Computed values

Ga<sub>4</sub>PAs<sub>2</sub>Sb (P-42m, no. 111) | LDA | heat of formation -0.25 eV/atom
Ca<sub>2</sub>Pt<sub>3</sub>Au<sub>3</sub>Al<sub>4</sub> (Cmmm, no. 65) | PBEsol | heat of formation -0.77 eV/atom
Ca<sub>2</sub>CuZn<sub>6</sub> (P-3m1, no. 164) | r2SCAN+rVV10+SOC | heat of formation -0.20 eV/atom
CaLaCuGa (F-43m, no. 216) | PET-OMat-S (machine-learned potential) | heat of formation -0.34 eV/atom